Task: estimate the r²SCAN+U result for monoclinic CuAl<sub>2</sub>(P<sub>2</sub>O<sub>7</sub>)<sub>2</sub> [P2<sub>1</sub>/c].
Answer: abs(C<sub>Q</sub>) for Al 2.71 MHz and highest nuclear quadrupole resonance frequency of aluminum 0.792 MHz

Q: What does r²SCAN+U+rVV10 give for monoclinic LiMn<sub>5</sub>I<sub>12</sub> (lithium manganese iodide) [C2/m]?
A: The saturation magnetisation μ_0M_s is 0.46 T and the P(E<sub>F</sub>) is 100 %.

Task: estimate the r2SCAN meta-GGA result for La2NiPtN [P4/mmm].
Answer: imaginary part of the dielectric constant due to interband transitions at 0.5 eV 31, imaginary part of the dielectric constant due to interband transitions at 0.75 eV 19, imaginary part of the dielectric constant due to interband transitions at 1 eV 13, imaginary part of the dielectric constant due to interband transitions at 1.25 eV 14, imaginary part of the dielectric constant due to interband transitions at 1.5 eV 14 and imaginary part of the dielectric constant due to interband transitions at 2 eV 15

Task: estimate the r2SCAN meta-GGA result for tetragonal CaAu<sub>4</sub>Al<sub>8</sub>Si (calcium gold aluminum silicide) [I4/mmm].
Answer: formation energy from the elements -0.54 eV atom⁻¹

Task: estimate the HSE06 hybrid DFT result for monoclinic SrPt<sub>2</sub>Sb<sub>2</sub> (strontium platinum antimonide) [C2/m].
Answer: theoretical VBM–CBM gap 0.00 eV
In experiments on SrPt2Sb2 (phase not stated), the band gap is 0 eV (a metal, no gap).

Q: What does r²SCAN+U give for La3Mn2Sb3O14 [R-3m]?
A: The Pugh's ductility index (B/G) is 1.97, the speed of longitudinal sound waves is 6.58 km s⁻¹, the transverse speed of sound is 3.62 km s⁻¹, the v<sub>m</sub> is 4.03 km s⁻¹, the Debye temperature (Θ<sub>D</sub>) is 506 K and the κ<sub>ph</sub>,min is 1.4 W/m-K.

Q: What does HSE06 hybrid DFT give for triclinic C<sub>16</sub>H<sub>10</sub>N<sub>4</sub> [P-1]?
A: The theoretical minimum vertical gap between the valence and conduction bands is 2.53 eV and the theoretical band gap in the presence of spin-orbit coupling is 2.53 eV.

Task: estimate the r²SCAN+U+rVV10 result for monoclinic MoF<sub>5</sub> (molybdenum fluoride) [C2/c].
Answer: V<sub>zz</sub> at the Mo nucleus -20.2 ×10²¹ V/m², molybdenum electric field gradient (EFG) asymmetry parameter 0.67, abs(C<sub>Q</sub>) for Mo 10.7 MHz and highest nuclear quadrupole resonance frequency of molybdenum 3.00 MHz